Computed values

clean Ir(111), Ge atom (bonded to 4 Cl, and to Ir of the surface) of intact adsorbed GeCl4, surface coverage 0.98 nm⁻² by r2SCAN+rVV10 (remark: partly dissociated, with a bond stretched by over 18%; at best metastable, as a reacted form is lower) => shortest Ge–Cl bond length 2.15 Å, longest Ge-Cl bond distance 2.56 Å, r(Ge_ads–Ir_surf) 2.40 Å, height along the surface normal, measured from the adsorbate-free slab's topmost heavy atom 2.4 Å
monoclinic HfO₂, complex formed by a C dopant on an O site and an Y dopant on a Hf site, charge +2, spin 1/2, on the O site with 3 Hf at a mean 2.08 Å, about C1 symmetry, nucleus: O with 1 C at 1.37 Å, 1 Hf at 2.12 Å and 1 Y at 2.29 Å, 1.37 Å from the atom with the most spin by HSE06 => integrated p spin density inside the atomic PAW sphere 0.090 electrons
α-cristobalite SiO2(101) with 4.9 single silanols per nm², gain peak (mostly the antisymmetric deformation of CH3 bonded to N) in the infrared difference spectrum (after less before, reacting groups only, field normal to the surface, 20 cm-1 line width) of the step Zn-O-H* + Hf(NMe2)4 → Zn-O-Hf(NMe2)3* + HNMe2 (earlier: ZnMe2 binds at O-H and loses Me as CH4, then H2O replaces the grafted group's Me with OH, releasing CH4), 1.6 nm² cell by r2SCAN+rVV10 (remark: not checked against measurements; the product may have lower forms) => IR intensity gained per cell (single-line equivalent at equal height) 17 km/mol
Pca2_1 Hf₀.₅Zr₀.₅O₂(111) ferroelectric capacitor with Pt(111) electrodes under short-circuit boundary conditions, 6 cation planes thick, ordered alloy, fcc Pt strained to fit the film, abrupt single-domain model, polarization counted from cubic fluorite, with La in place of all the outermost cations and 1/2 O removed for each outermost cation at its top interface, polarized away from the top interface by r2SCAN+rVV10 (remark: not checked against measurements) => out-of-plane electric field Ez inside the film (negative if antiparallel to P) -6.8 MV/cm
amorphous In-Ga oxide (In:Ga = 1:2), Ga atom (neighbours O at 1.87, 1.88, 1.92, 1.97 and 2.06 Å; nearest metal Ga at 2.87 Å; 2.35 Å from the defect) at interstitial H (charge +1; as a hydroxyl; nearest metals Ga at 2.3 Å, Ga at 2.4 Å, In at 2.8 Å, Ga at 3.0 Å and Ga at 3.0 Å) by LAK ΔSCF on r2SCAN geometries (remark: not checked against measurements; a learned potential made the glass; without the cell's charged background, about 0.2 eV higher per unit of positive charge) => EB(Ga 2p) − ⟨EB(Ga 2p, defect-free film)⟩ 0.34 eV
dangling bond on an N atom bonded to two Si and one Ga, near Si₃N₄/polar-Al₀.₂₅Ga₀.₇₅N interfaces, 1.4 Å into the amorphous Si3N4 from interface 1, the metal face, (0001), of Al0.25Ga0.75N against Si3N4, total charge 0, reaction: N-H + H′2 → N-H′ + HH′ by HSE06 (remark: one path at one site in one model; not checked against measurements) => relative energy of the initial configuration (zero: neutral passivated defect alone + gaseous H₂) 0.51 eV, transition state (TS) energy with the non-interacting neutral passivated defect and H₂ gas molecule as the reference 2.26 eV, final-state energy relative to the isolated neutral passivated site and gas-phase H₂ 0.51 eV
Sn-for-Ni substitution at the (011) twin boundary of MnP-structure NiSi, solute coverage 1.51 atoms/nm² by r2SCAN + Landauer transport (remark: this method missed its lab check on pure metals' clean boundaries; may not be converged) => solute-induced increase in specific grain boundary resistance 0.020 fΩ m², RA product 1.86 fΩ m², mean electron reflection probability 51.2 %, ballistic Landauer conductance per unit area 0.2749 ×10¹⁵ S/m²
H₂O* → OH* + H* on Mo(321) precovered with 3.0 (CH₃)₃CN/nm², periodic surface cell of 1.67 square nanometres by RPBE//rev-vdW-DF2 (remark: not checked against measurements; the layer rearranges into a lower form than its reference; the layer has a lower arrangement that the search missed; the search may have missed a lower arrangement of the layer) => surface reaction energy ΔE, each adsorbate in its own cell -1.66 eV
loss of H⁺ from [Mn(C₂H₇O₇P₂)(H₂O)₄]⁺ to give [Mn(C₂H₆O₇P₂)(H₂O)₄] in water, ligand, in any protonation state: 1-hydroxyethane-1,1-diphosphonate by r2SCAN-D4/SMD//B3LYP-D4 with no outer waters and a literature proton hydration energy (remark: the same calculation in ωB97M-V/SMD missed its lab check; the method's mean absolute error on like measurements is 4.0 log units) => dissociation constant (pKa, 25 °C) -2.1
amorphous gallium-zinc oxide (5:1 Ga:Zn), Ga atom (bonded to 5 O; 3.85 Å from the defect) at an O vacancy (charge 0; the missing O was bonded to 3 Ga; nearest metals Ga at 1.5 Å, Ga at 1.6 Å, Ga at 2.2 Å, Ga at 3.1 Å and Zn at 3.5 Å) by HSE06 on r2SCAN geometries (remark: such values missed their lab check; a learned potential made the glass) => NQCC C_Q for Ga-71 10.2 MHz
wurtzite ZnS with Mg on 25% of the cation sites, stress-free, one quasi-random Zn36Mg12S48 cell, lowest unconstrained path found for polarization reversal in 48 formula units by HSE06 on r2SCAN+rVV10 geometries (remark: not checked against measurements) => transition-state energy for polarization switching, relative to the initial polar state 65.0 meV per formula unit
BN (F-43m), O on N's site next to a vacancy of N, charge +1, spin 1/2, about Cs symmetry, nucleus: B with 4 N at 1.55 to 1.57 Å, 2.61 Å from the atom with the most spin, mean of 2 alike by HSE06 (remark: this charge is never the stable one; in a test radical the isotropic part was over 25% off the all-electron value) => a_iso(¹¹B) 5.60 MHz, dipolar hyperfine coupling T of ¹¹B (A∥ = a_iso + 2T) 0.67 MHz